Q: What does GGA-PBEsol give for hexagonal AuGaMn (No. 194)?
A: The density ρ is 11.71 g cm⁻³, the mean NN distance is 2.601 angstrom, the unit-cell edge length a is 4.361 angstrom, the unit cell dimension c is 5.535 angstrom and the average distance from the Au site to its 11 nearest neighbors is 2.757 angstrom.

Q: What does r2SCAN+rVV10 give for monoclinic Mo<sub>2</sub>Se<sub>3</sub>Te<sub>5</sub>W<sub>2</sub> (No. 6)?
A: The density ρ is 8.285 g cm⁻³, the mean NN distance is 2.610 angstrom, the unit-cell edge length a is 5.963 angstrom, the b-axis lattice constant is 3.452 angstrom, the unit cell dimension c is 13.97 angstrom and the conventional unit-cell parameter β is 91.16 deg.

Task: estimate the HSE result for cubic rubidium hexafluoroplatinate(IV) (Rb<sub>2</sub>PtF<sub>6</sub>) (No. 225).
Answer: density ρ 4.772 g cm⁻³, mean NN distance 2.198 angstrom, unit-cell edge length a 8.742 angstrom and mean distance between the F site and its first-shell neighbors 1.941 angstrom

Task: estimate the r²SCAN result for HgZn5Se6 (P3m1).
Answer: density ρ 5.827 g cm⁻³, mean NN distance 2.467 angstrom, unit-cell edge length a 4.053 angstrom, unit cell dimension c 20.06 angstrom and average distance from the Se site to its 4 nearest neighbors 2.493 angstrom

Q: What does GGA-PBEsol give for cubic GeMg<sub>8</sub>Sn<sub>3</sub> (No. 221)?
A: The density ρ is 3.525 g cm⁻³, the mean NN distance is 2.839 angstrom, the unit-cell edge length a is 6.646 angstrom, the mean bond length at the Ge site for 8-fold coordination is 2.819 angstrom and the mean bond length at the Sn site for 8-fold coordination is 2.898 angstrom.

Task: estimate the HSE result for orthorhombic BiInO<sub>4</sub> (No. 63).
Answer: density ρ 6.973 g cm⁻³, mean NN distance 2.002 angstrom, unit-cell edge length a 5.888 angstrom, b-axis lattice constant 9.255 angstrom, unit cell dimension c 6.779 angstrom and average distance from the Bi site to its 4 nearest neighbors 1.990 angstrom

Task: estimate the r²SCAN result for tetragonal BeMg<sub>3</sub>Te<sub>4</sub> (No. 121).
Answer: density ρ 4.006 g cm⁻³, mean NN distance 2.601 angstrom, unit-cell edge length a 6.278 angstrom, unit cell dimension c 12.46 angstrom and mean distance between the Te site and its first-shell neighbors 2.484 angstrom

Q: What does r2SCAN+D3(BJ) give for monoclinic bismuth oxide iodide (BiOI) (No. 12)?
A: The density ρ is 7.268 g cm⁻³, the mean NN distance is 2.439 angstrom, the unit-cell edge length a is 11.68 angstrom, the b-axis lattice constant is 4.164 angstrom, the unit cell dimension c is 7.264 angstrom and the conventional unit-cell parameter β is 114.5 deg.
Experimentally, BiOI (phase not stated) has a density of 7.922 g/cm³ (tetragonal crystals).

Q: What does r²SCAN give for tetragonal Si<sub>8</sub>TaW<sub>3</sub> (No. 123)?
A: The density ρ is 9.692 g cm⁻³, the mean NN distance is 2.608 angstrom, the unit-cell edge length a is 3.222 angstrom, the unit cell dimension c is 15.80 angstrom and the average distance from the Ta site to its 10 nearest neighbors is 2.661 angstrom.

Task: estimate the HSE result for orthorhombic CdS<sub>4</sub>Zn<sub>3</sub> (No. 38).
Answer: density ρ 4.054 g cm⁻³, mean NN distance 2.361 angstrom, unit-cell edge length a 3.922 angstrom, b-axis lattice constant 9.409 angstrom, unit cell dimension c 9.698 angstrom and average distance from the S site to its 4 nearest neighbors 2.406 angstrom

Q: What does HSE give for Sc2AlInO6 (P21/c)?
A: The density ρ is 5.168 g cm⁻³, the mean NN distance is 1.958 angstrom, the unit-cell edge length a is 5.070 angstrom, the b-axis lattice constant is 5.366 angstrom, the unit cell dimension c is 9.173 angstrom and the conventional unit-cell parameter β is 122.4 deg.

Q: What does r²SCAN give for BaSr2GaO (P4/mmm)?
A: The density ρ is 4.637 g cm⁻³, the mean NN distance is 2.803 angstrom, the unit-cell edge length a is 5.116 angstrom, the unit cell dimension c is 5.449 angstrom and the average distance from the Ga site to its 12 nearest neighbors is 3.697 angstrom.